DFT results

DFT (r2SCAN) run on D8m W5Si3, T/K = 600 (remark: metallic, and in good metals electrons carry most of the heat; the lattice part leaves out scattering by electrons, so may be too high) finished: lattice thermal conductivity (a) = 5.6 W/(m K), lattice thermal conductivity (b) = 5.6 W/(m K), lattice thermal conductivity (c) = 6.7 W/(m K)